First-principles data

formula & symmetry & case & method & remark & result \\
\hline
Ag$_4$AlGaY$_6$ & I4/mmm, No. 139 & - & DFT-r2SCAN & - & D(E) averaged from about 0.4 eV below to about 0.4 eV above E$_F$ 0.630 states/eV per atom; alloy formation enthalpy from the P4/mmm parent compounds Y$_3$Ag$_2$Al and Y$_3$Ag$_2$Ga 3.346 meV/atom \\
CsAlTe2 & I4/mcm & - & DFT-r2SCAN & doubtful & conduction-band effective mass 0.43 m_e \\
CoIr$_2$Sc$_3$ & P$\bar{3}$m1, No. 164 & - & DFT-r2SCAN & - & D(E) averaged from about 0.4 eV below to about 0.4 eV above E$_F$ 0.330 states/eV per atom; spin polarisation near the Fermi level 8.54 %; Hill-averaged shear modulus G$_H$ 73.10 GPa; E$_{VRH}$ 188.7 GPa; elastic constant C$_{11}$ 250.8 GPa; elastic constant C$_{12}$ 101.1 GPa \\
ReO$_2$F$_3$ (rhenium dioxide trifluoride) & P2$_1$/c, No. 14 & molybdenum substitutional on rhenium, sublattice concentration 1/8 & DFT-HSE06 & - & calculated ε(lowest unoccupied) − ε(highest occupied) 3.162 eV; net μ$_{spin}$ per cell 1 Bohr magnetons; maximum spin magnetic moment on a single atom 0.785 Bohr magnetons \\